Calculated properties

reaction Ru(cymene)(chd)* → Ru(chd)* + cymene* on Ru(0001), chd: 1,3-cyclohexadiene, cymene: p-cymene by RPBE//rev-vdW-DF2 (remark: the path may rise further; only an estimate, as no saddle converged; the reactant is unbound in this method, so this means little) → intrinsic activation energy of the surface step, from the adsorbed reactant 1.08 eV
the reaction Ir(acac)2* → Ir(acac)* + acac* on Ir(211), acac: acetylacetonate by optB88-vdW//rev-vdW-DF2 (remark: the same calculation in rev-vdW-DF2 missed its lab check; the saddle is mainly another motion than the bond's breaking) → intrinsic activation energy of the surface step, from the adsorbed reactant 0.45 eV
the reaction CH2NC* → CH2* + CN* on Si-terminated CoSi2(111) by optB88-vdW//rev-vdW-DF2 (remark: the same calculation in rev-vdW-DF2 missed its lab check) → intrinsic activation energy of the surface step, from the adsorbed reactant 1.01 eV
elementary step SiH2Cl* + * → SiH2* + Cl* on C54-TiSi2(111) with Si termination by rev-vdW-DF2 (remark: this method missed its lab check) → intrinsic activation energy of the surface step, from the adsorbed reactant 0.13 eV
the reaction SiClCH3* → SiCH3* + Cl* on Ni(111) by rev-vdW-DF2 (remark: this method missed its lab check) → intrinsic activation energy of the surface step, from the adsorbed reactant 0.10 eV
surface dissociation step CH2CH* + * → CH2C* + H* on Al/Rh-terminated RhAl(110) by rev-vdW-DF2 (remark: this method missed its lab check) → intrinsic activation energy of the surface step, from the adsorbed reactant 0.51 eV
the reaction SiBrCl3* → SiCl3* + Br* on Si-terminated tetragonal WSi2(112) by optB88-vdW//rev-vdW-DF2 (remark: the same calculation in rev-vdW-DF2 missed its lab check) → intrinsic activation energy of the surface step, from the adsorbed reactant 0.39 eV, ETS relative to the gas-phase reactant -0.17 eV
the reaction Ir(PF3)2* → Ir(PF3)* + PF3* on Si-terminated IrSi(011) (axes b < a < c) by optB88-vdW//rev-vdW-DF2 (remark: the same calculation in rev-vdW-DF2 missed its lab check) → intrinsic activation energy of the surface step, from the adsorbed reactant 1.19 eV
reaction Mo(N(CH3)2)2(NH2)* → Mo(N(CH3)2)2* + NH2* on Mo/N-terminated β-Mo2N(001) by rev-vdW-DF2 (remark: this method missed its lab check) → intrinsic activation energy of the surface step, from the adsorbed reactant 0.70 eV
TiNF* → TiF* + N* on TiN(100) (N/Ti-terminated) by RPBE//rev-vdW-DF2 → intrinsic activation energy of the surface step, from the adsorbed reactant 3.17 eV
dissociation of adsorbed SiF2 into SiF* and F* on Si-terminated NbSi2(10-12) by RPBE//rev-vdW-DF2 → intrinsic activation energy of the surface step, from the adsorbed reactant 0.60 eV, ETS relative to the gas-phase reactant -0.78 eV
reaction MoCp(CO)2(NO)* → Mo(CO)2(NO)* + (Cp)* on Mo(111) by RPBE//rev-vdW-DF2 (remark: it probably has a faster way to split) → intrinsic activation energy of the surface step, from the adsorbed reactant 0.65 eV, ETS relative to the gas-phase reactant -2.01 eV
dissociation of CHCHCHCHCH* into CHCHCHCCH* and H* on Si-terminated hexagonal MoSi2(10-11) by r2SCAN+rVV10//rev-vdW-DF2 (remark: the same calculation in rev-vdW-DF2 missed its lab check) → intrinsic activation energy of the surface step, from the adsorbed reactant 1.04 eV
the reaction Al(CH3)(Cp)* → Al(CH3)* + (Cp)* on Al-terminated RuAl(100) by optB88-vdW//rev-vdW-DF2 (remark: the same calculation in rev-vdW-DF2 missed its lab check) → intrinsic activation energy of the surface step, from the adsorbed reactant 0.53 eV
the reaction OSiO* → SiO* + O* on Al/Ir-terminated IrAl(110) by optB88-vdW//rev-vdW-DF2 (remark: the same calculation in rev-vdW-DF2 missed its lab check) → intrinsic activation energy of the surface step, from the adsorbed reactant 1.34 eV
dissociation of adsorbed AlHI into AlI* and H* on Al-terminated Al3Ti(110) by optB88-vdW//rev-vdW-DF2 (remark: the same calculation in rev-vdW-DF2 missed its lab check) → intrinsic activation energy of the surface step, from the adsorbed reactant 0.38 eV